Computed values

[r²SCAN+rVV10] MgInF3 [Pm-3m]: compression modulus = 82 GPa